{"formula": "LaHfPt₂Ge₂", "sg": "P-3m1", "xc": "PBEsol", "remark": "without LO-TO splitting", "top optical phonon [cm⁻¹]": 218}
{"formula": "TiZrTaSe₆", "sg": "P3m1", "case": "(0001) in-plane biaxial strain of +1.5%", "xc": "rVV10", "remark": "without LO-TO splitting", "top optical phonon [cm⁻¹]": 267}
{"formula": "HfPt₂Se₅Te", "sg": "P3m1", "case": "(0001) in-plane biaxial strain of -2.4%", "xc": "r2SCAN+D3(BJ)", "remark": "without LO-TO splitting", "top optical phonon [cm⁻¹]": 237}
{"formula": "La₂ZnAl₃", "sg": "R-3m", "case": "in the Sc₂ZnAl₃ lattice", "xc": "r2SCAN", "remark": "without LO-TO splitting", "top optical phonon [cm⁻¹]": 451}